DFT results

Nb_C in 3C-silicon carbide in F-43m, no. 216 was studied in DFT-HSE06 (remark: a charge may not be stable), where its full width at half maximum of the emission band at 300 K for electron capture at charge +2 equals 0.41 eV.
Within DFT-HSE06, Si on B's site in h-BN in P63/mmc (remark: a charge may not be stable; this method missed its lab check on levels) is found to have an emission FWHM at 300 K for hole capture in charge state 0 of 0.91 eV.